Simulation summary

[MACE-MPA-0 (machine-learned potential)] Sc2Al (P6_3/mmc): energy of formation = -0.35 eV per atom
[PBEsol] EuZnSi (P6_3/mmc): energy of formation = -0.57 eV per atom
[HSE06] Ta3Nb3Te2 (R-3), superlattice with a 2 + 2 repeat: energy of formation = -0.18 eV per atom
[LDA] SrMg2As2 (I4/mmm) (remark: doubtful: it includes the strain energy of another functional's geometry): energy of formation = -0.87 eV per atom